DFT results

When the sulfur-niobium pair (S_O–Nb_Hf) in baddeleyite-type HfO2 (charge -1, spin 1, on the O site with 3 Hf at a mean 2.08 Å, about C1 symmetry, nucleus: O with 2 Hf at 2.02 to 2.05 Å and 1 Nb at 2.16 Å, 2.16 Å from the atom with the most spin) is calculated with PBEsol on HSE06 geometries, the isotropic ¹⁷O hyperfine coupling a is 2.04 MHz, the axial ¹⁷O hyperfine coupling b (A∥ = a + 2b) is -1.38 MHz and the net spin on the atom (in its Voronoi cell) is 0.061 electrons. We ran r2SCAN+rVV10 on the band of the Si-N stretch of NH2 bonded to Si (2 modes per cell) at the reacting site before the step N-H* + SiMe3Cl → N-SiMe2Cl* + CH4 on NH2/NH-terminated β-Si3N4(0001) (6.0 NH2 nm⁻², 6.0 NH nm⁻²) (computational cell 1.5 nm² in area) (remark: such values missed their lab check in r2SCAN+rVV10) and found that its harmonic wavenumber (intensity-weighted mean) is 837 cm-1 and its harmonic wavenumber with D in place of H is 795 cm-1. When an In atom (bonded to 6 O at 2.13 to 2.23 Å) in amorphous InZnO_x (In/Zn = 1/5) (defect-free quenched configuration #3) is calculated with r2SCAN (remark: such values missed their lab check, which had only other elements; a learned potential made the glass), the quadrupole coupling C_Q of ¹¹⁵In is 98 MHz and the field-gradient asymmetry η is 0.25. When CoH(PF3)4* + H* → Co(PF3)4* + H2* at the Si-terminated (111) facet of CoSi2 with 8.1 H per nm² already preadsorbed (slab area 1.49 × 10⁻¹⁴ cm² per cell) is calculated with rev-vdW-DF2 (remark: this method missed its lab check on clean surfaces' barriers; the layer has a lower arrangement that the search missed; further bonds break past the saddle), the activation barrier from the separately adsorbed reactants is 1.14 eV. We ran rev-vdW-DF2 on Ru(Me-amd)2(CO)2 adsorbed on Ru(0001) precovered with 3.8 NH per nm² (1.59 nm² cell, Me-amd: N,N'-dimethylacetamidinate) and found that its net Bader charge on the adsorbate is -1.04 e, its work function change on adsorption is -0.59 eV and its highest harmonic wavenumber of the adsorbate is 3089 cm-1. We ran LAK on r2SCAN geometries on a Zn atom (bonded to 4 O; 2.86 Å from the defect) at an O vacancy holding two H (charge +2; as one H on metal and a hydroxyl; the missing O was bonded to 4 In; nearest metals In at 2.2 Å, In at 2.2 Å, In at 2.5 Å, Zn at 3.0 Å and In at 3.1 Å) in amorphous 2:1:3 indium-gallium-zinc oxide (remark: such values missed their lab check; a learned potential made the glass; includes a lasting rearrangement of the glass) and found that its quadrupole coupling C_Q of ⁶⁷Zn is 24.6 MHz. We ran optB88-vdW on rev-vdW-DF2 geometries on an ordered monolayer of the phosphonic acid C6H2F5O3P (R-PO(OH)2 → RPO3H* + ½ H2, R = pentafluorophenyl) on bare TiN(100) (3.2 molecules per nm², 2 per cell) (remark: this kind of calculation missed its lab check; such changes were mostly too negative; noisy by about 0.05 eV) and found that its change in work function on coating is 1.64 eV. We ran optB86b-vdW on a bilayer of GaSe-type Ga2SSe (S-Ga-Ga-Se from the bottom) on PtSe2 in AbC BaaB stacking (atomic planes listed from the bottom, A/B/C for anions, layers strained to share one in-plane unit cell) (remark: not checked against measurements) and found that its electrostatic potential step (vacuum above minus below) is 309.8 mV, its interlayer shear mode of rigid layers is 15.5 cm-1 and its interlayer breathing mode of rigid layers is 26.0 cm-1.